At the PBEsol ΔSCF on r2SCAN+rVV10 geometries level, a C atom (in C2F3O2; bonded to 2 O and C) of the adsorbed product of the step OH* + CF3COOH → O2CCF3* + H2O on hydroxylated rutile SnO2(110), with 4.7 terminal OH and 4.7 bridging OH per nm² (coverage 0.78 per nm²) (remark: not checked against measurements; the product may have lower forms; less sure, as electrons probably drifted into a level that the hole pulls down) shows a ΔEB(C 1s) relative to C coordinated by 2 O and one C in CF₃COOH gas of -2.26 eV. At the r2SCAN+rVV10 level, the ligand transfer F* + AlH(CH3)2 → H* + AlF(CH3)2, which hands H to a top In atom (originally bonded to 3 O and 3 F) on fluorinated bixbyite In2O3(111), with 3.4 F per nm² (1.78 nm² cell) shows an interatomic H-In distance in the activated complex (bond made by the reaction) of 1.75 Å, an interatomic Al-F distance in the activated complex (bond made by the reaction) of 2.48 Å, an interatomic Al-H distance in the activated complex (bond cleaved by the reaction) of 2.06 Å, an interatomic F-In distance in the activated complex (bond cleaved by the reaction) of 2.42 Å and a lower bound on ν‡, the imaginary frequency at the saddle point of 107 cm^-1. At the r2SCAN+rVV10 level, BCl₃ precursor or reactant on an unpassivated monoclinic ZrO₂(001) surface (undissociated, 0.93 molecules/nm²) (remark: the surface is metastable, as it has a lower form; at best metastable, as a reacted form is lower in r2SCAN+rVV10; a bond of the surface opens) shows a shortest bond from adsorbate Cl to surface Zr of 2.75 Å, a shortest bond from adsorbate B to surface O of 1.38 Å and a largest change in B-Cl bond length on adsorption of 0.303 Å. At the harmonic transition-state theory on RPBE//rev-vdW-DF2 level, the dissociation of NbI₅* into NbI₄* and I* on the Si-terminated NbSi₂(101̄2) surface precovered with 13.7 Si atoms/nm² (lateral cell area: 1.53 nm²) (remark: the layer has a lower arrangement that the search missed; the barrier may be too high, as the path starts above the reactants' lowest state; no saddle was found on the path; may be too fast, as any rise to the separated fragments isn't counted) shows a log10 γ at 300 °C, γ = reaction probability per gas-surface collision of -2.7. According to binary-encounter-Bethe (BEB) theory on G0W0 levels//ωB97X-D3(BJ), gaseous NEt3 (name: triethylamine) (remark: not checked against measurements) has an electron-impact total ionization cross section (TICS) at 70 eV of 20.5 Å², an electron-impact total ionization cross section (TICS) at 100 eV of 19.9 Å², an electron-impact total ionization cross section (TICS) at 200 eV of 15.7 Å², an electron-impact total ionization cross section (TICS) at 500 eV of 9.13 Å² and an electron-impact total ionization cross section (TICS) at 1000 eV of 5.52 Å². According to HISS + one-dimensional multiphonon theory with HSE06 coupling, Cr on Ti's site in tetragonal SrTiO3 (I4/mcm) (net spin 1 μB at charge +1 and 2 μB at charge 0) (remark: the carrier changes its orbital on the way; depends on the cell's size; may include a distortion of the host itself; from an extrapolated curve; such values missed their lab check badly, and real capture can be far faster) has a hole trapping cross-section at room temperature, direct multiphonon mechanism, trap charge 0 before capture of 3e-15 cm². According to r2SCAN-D4/SMD//B3LYP-D4 with no outer waters, the aqueous conversion of [Ce(C3H2O4)2(H2O)4] (square antiprismatic, singlet, ligand bound by 4 carboxyl O) to [Ce(C3H2O4)2(H2O)5] (tricapped trigonal prismatic, singlet, ligand bound by 4 carboxyl O) (balanced by liquid water; ligand, in any protonation state: malonate) (remark: not checked against measurements) has a Gibbs energy change under standard-state conditions at 25 °C of 13.2 kJ mol⁻¹. According to r2SCAN, a periodically ordered alloy containing 1 Be_Ru per 16 Ru lattice sites in ruthenium metal (Ru) (P6₃/mmc, No. 194) (charge-neutral Ru₁₅Be cell with P6̄m2 symmetry, under [0001] uniaxial tensile stress, remaining stresses zero) (remark: run without spin, though a magnetic state lies lower at the highest stress) has a strain energy at 1% tensile strain of 2.0 meV/atom, a strain energy at 2.5% tensile strain of 12.3 meV/atom, a strain energy at 5% tensile strain of 46.9 meV/atom, a strain energy at 7.5% tensile strain of 99.3 meV/atom, a strain energy at 10% tensile strain of 162.8 meV/atom and a strain energy at 12.5% tensile strain of 229.1 meV/atom. According to r2SCAN+rVV10, Ti4 cluster on Ag(111) (unreacted adsorbed state) (remark: this method missed its lab check) has an energy change on going from the flat-lying to the heaped or upright form of 0.36 eV. According to PBEsol, silicon at the coincidence-lattice interface of iridium (111) with the nitrogen-terminated (0001) face of WC-type TaN (solute coverage 1 atom per 1.02 nm², 16:13 coincidence cell, 13.9° rotation, TaN strained 2.7% and 2.7%) (remark: the same calculation in r2SCAN missed its lab check; an idealized interface, with no sites tried inside the TaN; the fracture surfaces are metastable) has a Rice-Wang change in cleavage work per impurity atom (negative when embrittling), impurity left on the Ir side of the cleaved interface of -0.03 eV. According to DD-r2SCAN, Ta at the Hf position paired with Ba at the Hf position in monoclinic hafnia (P2₁/c, No. 14) (ground-state configuration in each charge state) (remark: not checked against measurements) has a relaxation volume in charge state -2 with the Fermi level at the valence band maximum of 18.3 Å^3 and a charge-state -2 relaxation volume, Fermi level pinned to the conduction band edge of 15.8 Å^3. At the r2SCAN with HSE06 band edges level, Ta on Zn's site in Zn4SeS3 (P-43m) (an ordered alloy, in the growth that favours it most, with chemical potentials relative to the elements of -0.25 eV for Ta and -0.12 eV for Zn) (remark: an unsure finite-size correction; not checked against measurements) shows a formation energy in the +3 charge state with the Fermi level at the valence band maximum of -1.14 eV. At the rev-vdW-DF2 level, Al(CH₃)₃* → Al(CH₃)₂* + CH₃* on the Al/Co-terminated CoAl(110) surface with 14.3 preadsorbed Al atoms/nm² (lateral cell area: 0.91 nm²) (remark: this method puts whole depositions too far uphill; an adsorbed state may be short-lived; it may split as it lands) shows a reaction energy relative to isolated adsorbed species, without coadsorbate interactions of -0.30 eV. According to PBEsol, Fe at the coincidence interface of Mo(110) with O-terminated α-quartz SiO2(0001) (one solute atom per 1.19 nm², matched at 17:6 surface cells, rotated by 4.7°, SiO2 strained by -0.9% and -4.3%) (remark: the same calculation in r2SCAN missed its lab check; an idealized interface, with no sites tried inside the SiO2; the partner has distorted; the conductor would break within itself first; the fracture surfaces are metastable; the bare oxygen-rich face may have a lower form) has a Rice-Wang change in cleavage work per impurity atom (negative when embrittling), impurity left on the Mo side of the cleaved interface of 0.11 eV. At the PBEsol level, the band of the bend of GeH bonded to Ge and two Si (mixed with the bend of GeH bonded to two Ge and Si; 4 modes per cell) on H-passivated Si₀.₅Ge₀.₅(100)-2×1 surface with one H atom per dimer atom (A_cell = 1.2 nm²) (remark: not checked against measurements; one random arrangement of the alloy) shows an infrared intensity per cell for polarization perpendicular to the surface of 0.7 km/mol. At the PBEsol on HSE06 geometries level, Ag at the Si position in 3C-silicon carbide (3C polytype, charge -1, spin 1, about C3v symmetry, nucleus: Ag with 4 C at 2.12 to 2.15 Å, part of the defect, 2.15 Å from the atom with the most spin) shows a spin-up minus spin-down electron count in the atom's Voronoi cell of 0.318 electrons.